Calculated properties

| crystal | space group | case | theory | result |
|---|---|---|---|---|
| Mg3Cd2HgSe6 | P3m1 | at 2 GPa | HSE06 | computed smallest direct gap 1.719 eV; hole mass (harmonic mean over directions) 0.400 m_e |
| InOBr | Pmmn | - | GW (G0W0@PBEsol) | computed smallest direct gap 3.916 eV |
| C10H4Cl4N2O2 | C2/c | - | HSE06+D3(BJ) | computed smallest direct gap 3.756 eV |
| Sn5S2SeTe2 | C2/m, #12 | in the unit cell of Pb5S2SeTe2 | HSE06 | computed smallest direct gap 0.342 eV |